| Crystal | Space group | Theory | D(E) averaged from about 0.4 eV below to about 0.4 eV above E$_F$ [states/eV per atom] |
|---|---|---|---|
| MgLa$_2$Zn$_4$In$_3$ | C222 | PBEsol | 0.399 |